crystal, functional, remark, result
LaSb (100) on top of Ti5Al2C3 (0001), r2SCAN+rVV10, -, work of separation 2.26 J/m²; shortest distance across 2.73 Å; contact potential -1.08 eV
Ni (111)/TiN (110) interface, r2SCAN+rVV10, -, work of separation 3.44 J/m²; work of adhesion (at most twice the metal's surface energy) 3.44 J/m²; contact angle 67 degrees; spacing 1.91 Å
Pm-3m TmAu(110) on Ia-3 Gd2O3(110), r2SCAN+rVV10, this method failed a lab check: work of separation, work of separation 1.77 J/m²
I-42d CuAlS2(110) on I-42d CuGaS2(110), r2SCAN+rVV10, -, work of separation 1.49 J/m²; shortest distance across 2.26 Å; interface dipole 0.09 eV